Within DFT (PBEsol), intermetallic Ti2Ru3Bi2 (R3m) is found to have an average volume per atom of 17.5 A^3/atom. In2B5Sb7 (R3m) was studied in MACE-MPA-0 (machine-learned potential) (remark: without LO-TO splitting), where its top zone-centre optical mode equals 493 cm^-1.